Formula & Case & Theory & Remark & Reaction energy for filling the oxygen vacancy with ½N2 (charge state 0 → -1, Fermi level at the CBM, negative if favorable) [eV] & Reaction energy for filling the oxygen vacancy with ½N2 (charge state +2 → -1, Fermi level at the CBM, negative if favorable) [eV] \\
\hline
N_O in amorphous In-Zn oxide (In:Zn = 1:1) & at the oxygen site bound to zinc at 1.86 and 1.88 Å and to indium at 2.07 Å before defect formation & HISS & a learned potential made the glass; not checked against measurements, and a related check on crystals missed; one site in one model & 0.50 & -1.21 \\
single N-for-O substitution in an amorphous oxide with cation composition In:Ga:Zn = 1:1:2 & mean over 3 sites with 1 In + 1 Ga + 2 Zn around the replaced O & HSE06 & a learned potential made the glass; not checked against measurements, and a related check on crystals missed & 0.03 & -0.42 \\